First-principles data

- P21/c La2SiO5(010) on F-43m AlAs(110): r2SCAN+rVV10 with HSE06 band edges valence band offset (La2SiO5 relative to AlAs) -2.35 eV, conduction band offset (La2SiO5 relative to AlAs) 1.91 eV
- cubic Na2Se (111) on top of hexagonal GaS (0001): r2SCAN+rVV10 with HSE06 band edges valence band offset (Na2Se relative to GaS) 1.44 eV, conduction band offset (Na2Se relative to GaS) 2.11 eV
- tetragonal BiOI (001) on top of cubic BaSnO3 (100): r2SCAN+rVV10 with HSE06 band edges valence band offset (BiOI relative to BaSnO3) -0.812 eV, conduction band offset (BiOI relative to BaSnO3) -1.39 eV
- cubic SrF2 (110) on top of tetragonal LaCuOSe (102): r2SCAN+rVV10 with HSE06 band edges valence band offset (SrF2 relative to LaCuOSe) -5.42 eV, conduction band offset (SrF2 relative to LaCuOSe) 1.03 eV
- monoclinic Zn3Mo2O9 (001) on top of rosiaite-type PbSb2O6 (10-11): r2SCAN+rVV10 with HSE06 band edges valence band offset (Zn3Mo2O9 relative to PbSb2O6) -0.202 eV, conduction band offset (Zn3Mo2O9 relative to PbSb2O6) 0.988 eV
- zircon-type TaBO4 (100) on top of orthorhombic Zn2SnO4 (101) [spinel (111)]: r2SCAN+rVV10 with HSE06 band edges valence band offset (TaBO4 relative to Zn2SnO4) -1.70 eV, conduction band offset (TaBO4 relative to Zn2SnO4) 0.775 eV
- TiO2 (112) [I41/amd] on top of tetragonal MgAs4 (100): r2SCAN+rVV10 with HSE06 band edges valence band offset (TiO2 relative to MgAs4) -3.16 eV, conduction band offset (TiO2 relative to MgAs4) -0.967 eV
- C2/m SrBi2O4(100) on F-43m SiC(110): r2SCAN+rVV10 with HSE06 band edges valence band offset (SrBi2O4 relative to SiC) -0.894 eV, conduction band offset (SrBi2O4 relative to SiC) 0.416 eV
- orthorhombic GeAsSe (001) on top of tetragonal WO3 (001): r2SCAN+rVV10 with HSE06 band edges valence band offset (GeAsSe relative to WO3) 1.77 eV, conduction band offset (GeAsSe relative to WO3) 2.38 eV
- cubic CaS (100) on top of cubic BeS (110): r2SCAN+rVV10 with HSE06 band edges valence band offset (CaS relative to BeS) 0.980 eV, conduction band offset (CaS relative to BeS) 0.297 eV
- trigonal SnS2 (0001) on top of InSe (0001) [P63/mmc]: r2SCAN+rVV10 with HSE06 band edges valence band offset (SnS2 relative to InSe) -1.45 eV, conduction band offset (SnS2 relative to InSe) -0.292 eV
- cubic CdS (110) on top of orthorhombic MgTe2O5 (110), coincidence cell 2: r2SCAN+rVV10 with HSE06 band edges valence band offset (CdS relative to MgTe2O5) 0.454 eV, conduction band offset (CdS relative to MgTe2O5) -0.707 eV
- Fm-3m SnF3(111) on P42/nmc HfO2(101): r2SCAN+rVV10 with HSE06 band edges valence band offset (SnF3 relative to HfO2) 0.470 eV, conduction band offset (SnF3 relative to HfO2) -1.86 eV
- cubic In2O3 (100) on top of HfO2 (001) [Pbca]: r2SCAN+rVV10 with HSE06 band edges valence band offset (In2O3 relative to HfO2) 0.750 eV, conduction band offset (In2O3 relative to HfO2) -2.66 eV
- rock-salt MgO (100) on top of tetragonal Ba3In2O6 (001): r2SCAN+rVV10 with HSE06 band edges valence band offset (MgO relative to Ba3In2O6) 0.102 eV, conduction band offset (MgO relative to Ba3In2O6) 4.68 eV
- fluorite CaF2 (111) on top of hexagonal ZnO (0001)B, coincidence cell 2: r2SCAN+rVV10 with HSE06 band edges valence band offset (CaF2 relative to ZnO) -3.01 eV, conduction band offset (CaF2 relative to ZnO) 3.96 eV
- monoclinic Sc2Si2O7 (110) on top of rhombohedral Ba3W2O9 (11-23): r2SCAN+rVV10 with HSE06 band edges valence band offset (Sc2Si2O7 relative to Ba3W2O9) -0.489 eV, conduction band offset (Sc2Si2O7 relative to Ba3W2O9) 0.974 eV
- cubic AlP (110) on top of trigonal Si3N4 (10-10): r2SCAN+rVV10 with HSE06 band edges valence band offset (AlP relative to Si3N4) 1.30 eV, conduction band offset (AlP relative to Si3N4) -2.58 eV
- cubic KCl (100) on top of rhombohedral Ca2PI (10-14): r2SCAN+rVV10 with HSE06 band edges valence band offset (KCl relative to Ca2PI) -4.20 eV, conduction band offset (KCl relative to Ca2PI) 0.0716 eV
- fluorite CaF2 (111) on top of tetragonal BaO2 (001), coincidence cell 2: r2SCAN+rVV10 with HSE06 band edges valence band offset (CaF2 relative to BaO2) -4.37 eV, conduction band offset (CaF2 relative to BaO2) 1.27 eV
- hexagonal BaAgSb (0001) on top of trigonal AlPO4 (0001): r2SCAN+rVV10 with HSE06 band edges valence band offset (BaAgSb relative to AlPO4) 5.49 eV, conduction band offset (BaAgSb relative to AlPO4) -1.99 eV
- cubic NaBr (100) on top of tetragonal Ba2ZrO4 (001): r2SCAN+rVV10 with HSE06 band edges valence band offset (NaBr relative to Ba2ZrO4) -0.122 eV, conduction band offset (NaBr relative to Ba2ZrO4) 0.606 eV
- orthorhombic Ag2O3 (010) on top of rhombohedral Ga2O3 (01-12): r2SCAN+rVV10 with HSE06 band edges valence band offset (Ag2O3 relative to Ga2O3) 0.850 eV, conduction band offset (Ag2O3 relative to Ga2O3) -2.08 eV
- rock-salt NaI (110) on top of palmierite-type Ba3V2O8 (01-12): r2SCAN+rVV10 with HSE06 band edges valence band offset (NaI relative to Ba3V2O8) 1.29 eV, conduction band offset (NaI relative to Ba3V2O8) 0.419 eV
- cubic SrO (100) on top of cubic In2O3 (100): r2SCAN+rVV10 with HSE06 band edges valence band offset (SrO relative to In2O3) 1.38 eV, conduction band offset (SrO relative to In2O3) 3.55 eV
- cubic AlP (110) on top of cubic Ho2O3 (110): r2SCAN+rVV10 with HSE06 band edges (remark: 4f levels left out) valence band offset (AlP relative to Ho2O3) 3.05 eV, conduction band offset (AlP relative to Ho2O3) -0.221 eV
- tetragonal CuGaS2 (110) on top of monoclinic Ga2Se3 (010): r2SCAN+rVV10 with HSE06 band edges valence band offset (CuGaS2 relative to Ga2Se3) 0.383 eV, conduction band offset (CuGaS2 relative to Ga2Se3) 0.511 eV
- α-ThSiO4 (100) on top of cubic CdTe (110): r2SCAN+rVV10 with HSE06 band edges valence band offset (ThSiO4 relative to CdTe) -3.14 eV, conduction band offset (ThSiO4 relative to CdTe) 2.37 eV
- orthorhombic SrHfO3 (010) on top of tetragonal BaTiO3 (100): r2SCAN+rVV10 with HSE06 band edges valence band offset (SrHfO3 relative to BaTiO3) -0.433 eV, conduction band offset (SrHfO3 relative to BaTiO3) 2.03 eV
- cubic SrS (100) on top of tetragonal Ba3In2O6 (001): r2SCAN+rVV10 with HSE06 band edges valence band offset (SrS relative to Ba3In2O6) 1.08 eV, conduction band offset (SrS relative to Ba3In2O6) 2.38 eV
- cubic CaO (100) on top of orthorhombic CsS (011): r2SCAN+rVV10 with HSE06 band edges valence band offset (CaO relative to CsS) -1.45 eV, conduction band offset (CaO relative to CsS) 1.16 eV
- rock-salt KI (110) on top of cubic Ge (110): r2SCAN+rVV10 with HSE06 band edges valence band offset (KI relative to Ge) -2.71 eV, conduction band offset (KI relative to Ge) 1.33 eV